Simulation summary

formula  symmetry  case  functional  remark  energy per atom referenced to the Cmm2 atomic arrangement [meV/atom]
ordered In$_{0.25}$Ga$_{0.75}$P$_{0.5}$Sb$_{0.5}$  Cmm2  ordered, space group P1  HSE06  doubtful: it includes the strain energy of another functional's geometry  -0.015
Cu3VSe2Te2  Cmm2  P1 order  PBEsol0  doubtful: it includes the strain energy of another functional's geometry  -0.022